Calculated properties

r²SCAN run on V₄IrGaC₂ [#187] (remark: metallic, and in good metals electrons carry most of the heat) finished: bulk-to-shear modulus ratio = 1.53, speed of sound (longitudinal) = 7.09 km/s, shear wave velocity = 4.20 km/s, mean acoustic wave velocity = 4.65 km/s, Debye temperature T_D = 612 K, lower limit of lattice thermal conductivity = 1.7 W/m-K
r²SCAN run on NbIr₃In₂ [#123] (remark: metallic, and in good metals electrons carry most of the heat) finished: bulk-to-shear modulus ratio = 2.46, speed of sound (longitudinal) = 4.65 km/s, shear wave velocity = 2.39 km/s, mean acoustic wave velocity = 2.67 km/s, Debye temperature T_D = 313 K, lower limit of lattice thermal conductivity = 0.81 W/m-K
r²SCAN run on La₂PdGa [#38] (remark: metallic, and in good metals electrons carry most of the heat) finished: bulk-to-shear modulus ratio = 7.46, speed of sound (longitudinal) = 2.99 km/s, shear wave velocity = 1.01 km/s, mean acoustic wave velocity = 1.15 km/s, Debye temperature T_D = 114 K, lower limit of lattice thermal conductivity = 0.31 W/m-K
r²SCAN run on CaIrBN [P4/nmm] (remark: metallic, and in good metals electrons carry most of the heat) finished: bulk-to-shear modulus ratio = 2.23, speed of sound (longitudinal) = 5.74 km/s, shear wave velocity = 3.04 km/s, mean acoustic wave velocity = 3.40 km/s, Debye temperature T_D = 428 K, lower limit of lattice thermal conductivity = 1.2 W/m-K